bare (111) face of copper, bis(cyclopentadienyl)ruthenium adsorbed on a full inhibitor layer of acetylacetone (enol) (bound by Hacac → C5H7O2* + ½ H2; 2.7 per nm²), less one molecule per cell,, 1.48 nm² cell, gas at 10 Pa
functional: transition-state theory on rev-vdW-DF2//r2SCAN+rVV10
remark: not checked against measurements; with estimated vibrations
log10 of the equilibrium fractional coverage by the intact molecule, ignoring reactions (250 °C): -5.1

a-Al₂O₃ (7.2 OH/nm²), tricarbonyl(trimethylenemethane)ruthenium adsorbed on a full inhibitor layer of aniline (bound by aniline + OH* → C6H6N* + H2O; 4.5 per nm²), 1.11 nm² cell, gas at 10 Pa
functional: transition-state theory on ωB97M-V//r2SCAN+rVV10
remark: not checked against measurements; one patch of a glass that a learned potential made; the slab has a lower form; with estimated vibrations
log10 of the equilibrium fractional coverage by the intact molecule, ignoring reactions (250 °C): -9.4

bare Mo(110), MoO2Br2 adsorbed on a full inhibitor layer of bis(dimethylamino)dimethylsilane (bound by SiMe2(NMe2)2 → SiC6H17N2* + ½ H2; 2.0 per nm²), 1.54 nm² cell, gas at 10 Pa
functional: transition-state theory on optB88-vdW//r2SCAN+rVV10
remark: not checked against measurements; it binds more strongly between the inhibitors; the adsorbed precursor is ionized, so this holds only at about one per cell; with estimated vibrations
log10 of the equilibrium fractional coverage by the intact molecule, ignoring reactions (400 °C): -2.9

bare TiN(100) slab, MoO2Cl2 adsorbed on a full inhibitor layer of acetic acid (bound by AcOH → C2H3O2* + ½ H2; 5.6 per nm²), 1.78 nm² cell, gas at 10 Pa
functional: transition-state theory on r2SCAN+rVV10
remark: not checked against measurements; the adsorbed precursor is ionized, so this holds only at about one per cell; with estimated vibrations
log10 of the equilibrium fractional coverage by the intact molecule, ignoring reactions (400 °C): -7.3

bare (0001) face of ruthenium, MoO2Cl2 adsorbed on a full inhibitor layer of butylphosphonic acid (bound by BuPO3H2 → PC4H10O3* + ½ H2; 5.7 per nm²), 1.57 nm² cell, gas at 10 Pa
functional: transition-state theory on optB88-vdW//r2SCAN+rVV10
remark: not checked against measurements; the adsorbed precursor is ionized, so this holds only at about one per cell; the reference layer relaxed to a lower form; with estimated vibrations
log10 of the equilibrium fractional coverage by the intact molecule, ignoring reactions (400 °C): -5.7

amorphous Si₃N₄ with surface densities of 4.3 NH₂ and 4.3 NH per nm², butanal adsorbed, 1.16 nm² cell, gas at 10 Pa
functional: transition-state theory on HSE06-D3(BJ)//r2SCAN+rVV10
remark: not checked against measurements; one patch of a glass that a learned potential made; the slab has a lower form
log10 of the equilibrium fractional coverage by the intact molecule, ignoring reactions (250 °C): -6.5

methylated a-SiO₂ slab modeling SiOCH, bearing 2.8 Si-CH₃ groups and 1.4 OH groups per nm², tricarbonyl(1,3-cyclohexadiene)ruthenium adsorbed on a full inhibitor layer of bis(dimethylamino)dimethylsilane (bound by SiMe2(NMe2)2 + H* → SiC4H12N* + C2H7N; 0.7 per nm²), 1.45 nm² cell, gas at 10 Pa
functional: transition-state theory on optB88-vdW//r2SCAN+rVV10
remark: not checked against measurements; one patch of a glass that a learned potential made; the slab may have a lower form; with estimated vibrations
log10 of the equilibrium fractional coverage by the intact molecule, ignoring reactions (250 °C): -7.0

bare (110) face of tungsten, tetraisopropoxohafnium adsorbed on a full inhibitor layer of acetic acid (bound by AcOH → C2H3O2* + ½ H2; 7.4 per nm²), less one molecule per cell,, 1.48 nm² cell, gas at 10 Pa
functional: transition-state theory on optB88-vdW//r2SCAN+rVV10
remark: not checked against measurements; with estimated vibrations
log10 of the equilibrium fractional coverage by the intact molecule, ignoring reactions (250 °C): -7.1

a-Ta₂O₅ (4.7 OH/nm²), bis(acetylacetonato)dicarbonylruthenium adsorbed, 1.27 nm² cell, gas at 10 Pa
functional: transition-state theory on HSE06-D3(BJ)//r2SCAN+rVV10
remark: not checked against measurements; crowded by its periodic images; one patch of a glass that a learned potential made; the slab has a lower form
log10 of the equilibrium fractional coverage by the intact molecule, ignoring reactions (250 °C): -0.2

amorphous HfO2 with 6.7 OH per nm², (cyclopentadienyl)tris(dimethylamido)hafnium adsorbed on a full inhibitor layer of acetic acid (bound by AcOH + OH* → C2H3O2* + H2O; 6.7 per nm²), less one molecule per cell,, 1.19 nm² cell, gas at 10 Pa
functional: transition-state theory on HSE06-D3(BJ)//r2SCAN+rVV10
remark: not checked against measurements; a better pose may have been missed; one patch of a glass that a learned potential made; with estimated vibrations
log10 of the equilibrium fractional coverage by the intact molecule, ignoring reactions (250 °C): -8.2

wz-CoO(0001) with 5.7 bridging OH nm⁻², as a model of the native oxide on cobalt, HfCl4 adsorbed on a full inhibitor layer of aniline (bound by aniline + OH* → C6H6N* + H2O; 3.6 per nm²), 1.40 nm² cell, gas at 10 Pa
functional: transition-state theory on rev-vdW-DF2//r2SCAN+rVV10
remark: not checked against measurements; this method nearly closes the oxide's gap; with estimated vibrations
log10 of the equilibrium fractional coverage by the intact molecule, ignoring reactions (250 °C): 0.0

bare TiSi₂ (C54) (001), HfCl4 adsorbed on a full inhibitor layer of acetic acid (bound by AcOH → C2H3O2* + H*; 3.2 per nm²), less one molecule per cell,, 1.57 nm² cell, gas at 10 Pa
functional: transition-state theory on r2SCAN+rVV10
remark: not checked against measurements; the slab has a lower form; with estimated vibrations
log10 of the equilibrium fractional coverage by the intact molecule, ignoring reactions (250 °C): 0.0